an O vacancy near the interface of amorphous SiO2 on amorphous InGaZnO4, 6.4 Å into the amorphous InGaZnO4 from interface 1, at a site bonded to 1 Ga + 1 In + 1 Zn, Fermi level at the VBM of amorphous InGaZnO4, against O2 molecules by r2SCAN (remark: one site in one model; a nearby site is lower; a lower state of another sort isn't counted; a lower structure may be missing; not checked against measurements) → formation energy (charge +2) 0.48 eV
TiN(001)/a-HfO₂/TiN(001) stack with 5.2 extra O atoms per nm², interstitial C (in the electrode's outer plane; nearest its centre are C at 0.0 Å, N at 1.3 Å and Ti at 2.0 Å) in a stack by PBEsol on r2SCAN geometries (remark: atoms' shifts narrowly missed their lab check; one small model of the interface; the stack has a lower, rebuilt form; includes a wider rearrangement of the stack; atoms move off their sites) → initial-state Ti 2p binding-energy shift caused by the defect (one atom 3.1 Å from the defect's centre) 0.28 eV
initially bare Pt(110), after adsorbing 6.9 Cl per nm², reaction 1/2 Cl2(g) → Cl(surface), 0.87 nm² cell by rev-vdW-DF2//r2SCAN+rVV10 (remark: r2SCAN+rVV10 missed its lab check; its electronic state is in doubt; r2SCAN+rVV10's magnetism here may be an artefact) → mean reaction energy (from zero up to this coverage) -1.75 eV, mean reaction energy (from 4.6 per nm² up to this coverage) -1.27 eV
NH₂/NH-terminated amorphous Si₃N₄ (4.3 NH₂/nm², 4.3 NH/nm²), reaction [C11H19O2]* + HfCp(NMe2)3 → NMe2* + [C11H19O2]Hf(C5H5)(NMe2)2 (HfCp(NMe2)3 = (cyclopentadienyl)tris(dimethylamido)hafnium) at a full inhibitor layer of 2,2,6,6-tetramethyl-3,5-heptanedione (enol) (bound by Hthd + NH2* → C11H19O2* + NH3; 1.7 per nm²), cell footprint 1.16 nm² by HSE06-D3(BJ)//r2SCAN+rVV10 (remark: not checked against measurements; from a constrained structure, not a true saddle; its edge-sharing tetrahedra may be unusually reactive; one patch of a glass that a learned potential made; the slab has a lower form) → transition-state energy (relative to the separated reactants) 7.12 eV, activation barrier (from the adsorbed state) 7.87 eV
fluorine incorporated in place of oxygen in an amorphous oxide of In, Ga and Zn in the atomic ratio 4:1:1, Fermi level at the CB minimum, reservoirs ½F₂ and ½O₂ by DD-PBE0 (remark: a learned potential made the glass; not checked against measurements; the sites that gave a value needn't be typical; some sites trap no further electrons; some of its traps are shallow in r2SCAN, and may ionise in a larger cell) → standard deviation over sites of the formation energy (charge -1) 0.75 eV
(2×4) mixed-dimer phase of the bare InP(001) surface, reaction Si2H6(g) → SiH3* + SiH3* (dissociative adsorption; SiH3 goes to the P atom and SiH3 to the In atom) at the two atoms of one dimer (bare In and bare P), cell cross-section 2.77 nm² parallel to the surface by rev-vdW-DF2//r2SCAN+rVV10 (remark: not checked against measurements) → adsorption energy before reaction (negative if bound) -0.27 eV, reaction energy (from the separated reactants to the product) 0.02 eV
hydroxylated α-Al₂O₃(0001) surface with 15.3 bridging OH groups per nm², C atom (in C3H9Si; bonded to 3 H and Si; one of 3 alike) of the adsorbed product of the step O-H* + SiMe3Cl → O-SiMe3* + HCl, surface concentration Γ = 0.73 nm⁻² by HSE06 ΔSCF on r2SCAN+rVV10 geometries (remark: its lab check passed, but had no case like this; the product may have lower forms) → core-level C 1s binding energy (from the vacuum level of the adsorbate-free surface, calibrated to one measured line) 288.37 eV
amorphous Si-O-C network in which 9% of the atoms are C and none are H (model stoichiometry Si₄₂C₁₀O₆₄), reaction Si-C + H2 → Si-H + H-C of one molecule with one Si-C bond, at one 1.89 Å bond picked as typical, with the attacked Si bonded to 2 O and 2 C, and the leaving C to 4 Si at angles of 84°, 103° and 112° to the bond, with the molecule beside it, before it reacts by r2SCAN+rVV10 (remark: the glass is a bond-switching model) → distance from the attacked Si to the leaving C 1.88 Å, distance from the attacked Si to the molecule's attacking H 3.19 Å, distance from the molecule's attacking H to the transferred H 0.74 Å, distance from the leaving C to the transferred H 4.57 Å
amorphous InGaZnO₄ with a low mass density of 5.53 g cm⁻³, Zn atom (bonded to 5 O at 1.92 to 2.30 Å), quenched sample no. 5, free of defects by r2SCAN with semicore states (remark: such values missed their lab check; a learned potential made the glass) → quadrupole coupling C_Q of ⁶⁷Zn 17.0 MHz
unsupported (011) nanosheet comprising 12 cationic layers of antipolar Pbca-HfO₂, indices based on a 10.0 × 5.2 × 5.0 Å unit cell, bare surfaces by r2SCAN+rVV10 (remark: not checked against measurements) → surface energy (mean of both faces) 2.2 J/m², energy relative to the bulk monoclinic (P21/c) phase 435.5 meV per cation, energy of the crystal that it was cut from relative to the bulk monoclinic (P21/c) phase 24.0 meV per cation, magnitude of the difference between its faces' vacuum levels 0.00 eV
reaction Mo((CH3)3CN)2(N(CH3)2)2(NH)* + H* → Mo((CH3)3CN)2(N(CH3)2)(NH)* + HN(CH3)2* on Mo/N-terminated β-Mo2N(001) by rev-vdW-DF2 (remark: this method missed its lab check) → activation barrier from the separately adsorbed reactants 1.62 eV
wurtzite-type AlN with zinc substituted on 33.3% and vanadium on 16.7% of the cation sites, fully relaxed, single Al₂₄Zn₁₆V₈N₄₈ SQS by HSE06 (remark: not checked against measurements) → lattice constant a 3.174 Å, lattice constant c 5.071 Å
amorphous InGaO_x (In/Ga = 3/1), 13 non-hydroxyl O atoms (those within 4 Å of the defect) at interstitial H (charge +1; as a hydroxyl; nearest metals Ga at 2.5 Å, In at 2.7 Å, Ga at 2.9 Å, Ga at 3.2 Å and In at 3.2 Å) by r2SCAN (remark: not checked against measurements; a learned potential made the glass; without the cell's charged background, about 0.2 eV higher per unit of positive charge) → mean initial-state O 1s binding-energy shift (relative to the same atoms without the defect) 0.17 eV
OH-terminated α-cristobalite SiO₂(101) bearing 4.9 single Si–OH groups per square nanometer, Hf atom (in C9H24HfN3O3; bonded to 3 N, and to 2 O of the surface) of the adsorbed product of the step O-Hf(NEtMe)3* + O3 → O-Hf(NEtMe)2(NMeCHMe-OOOH)* (earlier: Hf(NEtMe)4 binds at O-H and loses NEtMe as HNEtMe), surface concentration Γ = 0.61 nm⁻² by HSE06 ΔSCF on r2SCAN+rVV10 geometries (remark: its lab check passed, but had no case like this; its calibration, in a metal, may not carry over; the product may have lower forms; less sure for a transition metal in a compound) → core-level Hf 4f7/2 binding energy (from the vacuum level of the adsorbate-free surface, calibrated to one measured line) 20.98 eV
titanium-doped wurtzite Al₀.₆₇Sc₀.₃₃N (12.5% of the cation sites) with 4.17% compensating cation vacancies, fully relaxed, single Al₂₄Sc₁₆Ti₆N₄₈ SQS by HSE06 (remark: the same calculation in r2SCAN+rVV10 missed its lab check) → electromechanical coupling kt² 33.7 %
0.25 ML O(hcp)/Ru(0001)-(2×2), O atom (in OS; bonded to S, and to Ru of the surface) of reacted SOCl2 (split into OS (on Ru) and 2 × Cl (on Ru)), surface concentration Γ = 0.99 nm⁻² by r2SCAN on r2SCAN+rVV10 geometries (remark: other products may be lower) → Bader charge of O (ground state) -1.06 e, Bader charge of O (with the core hole, counting its charge) -0.72 e, adsorbate's gain of Bader electrons with the core hole (which overstates the charge transfer) 0.84
Ag_Cu defect 4.1 Å below the Cu(111) surface by r2SCAN+rVV10 on rescaled rev-vdW-DF2 geometries (remark: the same calculation in rev-vdW-DF2 missed its lab check on pure metals) → substitution energy (Ag taken from solid Ag, Cu returned to solid Cu) 0.54 eV
wurtzite Al0.67Sc0.33N with As on 4.17% of the anion sites, stress-free, one quasi-random Al32Sc16N46As2 cell by r2SCAN (remark: not checked against measurements) → lattice constant a 3.292 Å, lattice constant c 5.091 Å
vacancy-compensated Y-doped Pca2₁ Hf₀.₅Zr₀.₅O₂, Y on 6.25% of cation sites and vacancies on 1.56% of O sites, (111) film, equibiaxial strain -2%, one SQS realization, cell contents Hf₁₅Zr₁₅Y₂O₆₃ by r2SCAN+rVV10 (remark: not checked against measurements) → mean static permittivity (at fixed strain) 22.0, static permittivity normal to the film (at fixed strain) 22.7, mean optical permittivity 4.83, static permittivity along the long axis a (at fixed strain) 19.0, static permittivity along b (at fixed strain) 22.8, static permittivity along the polar axis c (at fixed strain) 24.4
polar orthorhombic (Pca21) ZrO2 with Lu on 6.25% of the cation sites and Ta on 6.25% of the cation sites, stress-free, one quasi-random Zr28Lu2Ta2O64 cell, uniform polarization reversal through the tetragonal structure by LDA (remark: the same calculation in r2SCAN+rVV10 missed its lab check; probably an upper bound; real films switch at far lower fields) → intrinsic coercive field from the path's steepest slope (forward) 10.9 MV/cm, intrinsic coercive field from the path's steepest slope (backward) 10.9 MV/cm
amorphous In-Ga-Zn oxide (In:Ga:Zn = 10:1:1), In atom (bonded to 6 O; 2.59 Å from the defect) at an O vacancy holding one H (charge +1; as H on metal; the missing O was bonded to 4 In; nearest metals In at 2.1 Å, In at 2.2 Å, In at 2.3 Å, In at 2.6 Å and In at 3.5 Å) by LAK on r2SCAN geometries (remark: such values missed their lab check, which had only other elements; a learned potential made the glass) → quadrupole coupling C_Q of ¹¹⁵In 232 MHz
clean W(110) surface, reaction MoCl5 → MoCl5* (between the inhibitors) at a full inhibitor layer of iodoethane (bound by EtI → C2H4* + I* + ½ H2; 2.7 per nm²), 1.48 nm² supercell, gas pressure 10 Pa by transition-state theory on rev-vdW-DF2//r2SCAN+rVV10 (remark: not checked against measurements; from a constrained structure, not a true saddle; the adsorbed precursor is ionized, so this holds only at about one per cell; the inhibitors move aside, over an unknown barrier; the top may be a constrained point on the way into the layer; with estimated vibrations) → Arrhenius activation energy of the reaction from the adsorbed state (400 °C) 0.20 eV, log10 of the rate constant of the reaction from the adsorbed state in s⁻¹ (400 °C) 10.7, log10 of the forward rate per site in s⁻¹, ignoring the reverse reaction (400 °C) 4.1
bare TiN(100) versus amorphous SiO₂ with 4.1 OH per nm², initial uptake of MoOCl4 after the inhibitor pyridine (100 Pa; a layer with a one-molecule gap in each cell wherever it stays), P_prec = 10 Pa by transition-state theory on r2SCAN+rVV10 (no better than guessing on published processes) (remark: this method missed its lab check on sticking probabilities; first steps on ideal surfaces, not a film's selectivity; one patch of a glass that a learned potential made; the slab has a lower form; this approach missed its lab check on selectivity; uptake on TiN(100) may be too high) → log10 of the uptake rate on TiN(100) over that on SiO2 (250 °C) 1.2, log10 of the uptake rate on TiN(100) over that on SiO2 (400 °C) 1.8
H interstitial in 2:2:1 (In:Ga:Zn) amorphous In-Ga-Zn oxide by HSE06 (relaxed in HSE06) (remark: a learned potential made the glass; probably too shallow; leaves out levels buried in the valence band) → standard deviation over sites of the filled Kohn-Sham level of H (charge -1) 0.29 eV